First-principles data

Compound & Symmetry & Case & Functional & Remark & Result \\
\hline
tetragonal Mg₂Ir₅CuB₂ & P4/mbm & Zn atom occupying an Ir lattice site (4-fold site), on 1 of 20 sublattice sites & PBEsol & doubtful & DOS near E_F (about ±0.4 eV) 0.433 states/eV per atom \\
tetragonal BaLa₂O₂ & I4/mmm & - & MACE-MPA-0 (machine-learned potential) & - & elastic stiffness c44 8.58 GPa; Poisson's ratio (Voigt–Reuss–Hill average) 0.286; longitudinal acoustic velocity (polycrystalline average) 3.553 km s⁻¹; transverse sound velocity v_t of the polycrystalline aggregate 1.946 km s⁻¹; Debye temperature from elastic constants 200.3 K \\
Ga₄N₃P & - & film, in (112̄0) orientation,, ≈8-Å-thick layer with the outermost P substituted by As, indices in the ordered crystal's lattice basis & HSE06 & - & computed band gap 1.26 eV \\
tetragonal CaNi₂In₂ & I4/mmm & - & PBEsol & - & DOS near E_F (about ±0.2 eV) 0.633 states/eV per atom; Voigt–Reuss–Hill shear modulus 24.59 GPa; Hill-averaged Young's modulus 67.20 GPa; elastic stiffness c11 119.7 GPa; elastic stiffness c12 54.26 GPa; elastic stiffness c13 74.46 GPa \\
monoclinic TiMo₃Te₈ & Cm & I atom occupying a Te lattice site (site 1 of 4), on 1 of 16 sublattice sites & r2SCAN+rVV10 & - & DOS near E_F (about ±0.4 eV) 0.345 states/eV per atom \\
NaCaClBr2 & Cmcm & - & HSEsol & - & computed band gap 5.33 eV \\
Fe3CuSb12 & R-3 & neutral Cu-on-Sb antisite (next to 1 Cu, 1 Fe and 2 Sb), 32-atom cell & PBEsol & - & DOS near E_F (about ±0.4 eV) 0.631 states/eV per atom; spin polarisation in the vicinity of the Fermi level -14.43 %; M_tot per cell 1.466 μB; largest on-site spin moment 1.169 μB \\
monoclinic Zn₇S₆Se & Cm & neutral vacancy on the Zn sublattice (site 3 of 7), supercell size: 28 atoms & HSE06 & doubtful: the run may have ended in a false, metastable or unconverged electronic or spin state & computed widest DOS gap near the Fermi level E_F 3.073 eV; computed ε(lowest unoccupied) − ε(highest occupied) 0.000 eV \\
trirutile-type lithium hexafluorotitanate & - & O atom occupying a F lattice site (site 1 of 2), doped with 8.33% oxygen & PBEsol+SOC & - & M_tot per cell 1 μB; largest on-site spin moment 0.715 μB; magnitude of the largest atomic orbital magnetic moment 0.013 μB \\
tetragonal CeAu₄ZnGa & I4̄m2 & - & MACE-MPA-0 (machine-learned potential) & - & average volume per atom 19.3 Å3/atom \\
(1 0 0)-oriented tetragonal Ir₄Pt₅ surface & I4/mmm & t_film = 16.5 Å & PBEsol & - & WF 5.22 eV \\
gamma-indium monoselenide & R3m & vanadium atom occupying a Se lattice site (site 1 of 2), on 1 of 14 sublattice sites & HLE16 & - & M_tot per cell 4.999 μB; largest on-site spin moment 3.475 μB \\
(0 1 0)-oriented monoclinic La₃Rh₄Ga₂ surface & C2/m & t_film = 8.4 Å & r2SCAN & - & average nearest-neighbor distance 2.544 angstrom; vertical distance between the film's topmost and bottommost nuclei 6.657 angstrom; shortest interatomic distance 2.403 angstrom \\
tetragonal Au₄Ag₄Sn & I4/mmm & neutral vacancy on the Ag sublattice, 27-atom simulation cell, with respect to the elemental phases & WC & doubtful: it includes the strain energy of another functional's geometry & formation enthalpy 1.14 eV \\
(0 1 0)-oriented orthorhombic CaRhZn surface & Pnma & t_film = 4.4 Å & r2SCAN & - & WF 3.18 eV \\
tetragonal Zr₂Ir₂CoNiAl₂ & P4̄m2 & - & r2SCAN & - & DOS near E_F (about ±0.4 eV) 0.453 states/eV per atom; spin polarisation in the vicinity of the Fermi level 31.96 %; largest on-site spin moment 1.480 μB \\
(1 1 0)-oriented tetragonal Ti₃IrRh₂ surface & P4/mmm & t_film = 8.2 Å & MACE-MPA-0 (machine-learned potential) & - & surface energy 2.07 J m-2 \\
InAl2PSb2 & P3m1 & (11-20) surface, 6.4 Å film & MS-B86bl & doubtful: it includes the strain energy of another functional's geometry & surface energy 0.45 J m-2 \\
orthorhombic Ir₈Ag₅Rh & Amm2 & - & PBEsol & - & average volume per atom 15.0 Å3/atom \\
(1 0 1)-oriented tetragonal MoCuAl₄ surface & P4/mmm & t_film = 10.1 Å & HSE06 & - & WF 4.40 eV \\
(1 1 0)-oriented cubic MgMnAu₂ surface & Fm3̄m & t_film = 4.5 Å & PBEsol & - & net magnetization 1.05 μB/atom \\
tetragonal Ta₄NiAl & P4/mcc & Ga atom occupying an Al lattice site, on 1 of 4 sublattice sites & r2SCAN+SOC & doubtful: it includes the strain energy of another functional's geometry & substitution energy -0.37 eV \\
NpAs2 & P4/nmm & neutral As vacancy (5-fold site), 24-atom cell, As-rich & MACE-MPA-0 (machine-learned potential) & - & formation enthalpy 1.89 eV \\
triclinic BaSr₃La₄N₄Se₄ & P1 & - & HSE06 & doubtful: it includes the strain energy of another functional's geometry & excess enthalpy over a mechanical mixture of Pca21 BaLaNSe and Pca21 SrLaNSe 6.879 meV per atom \\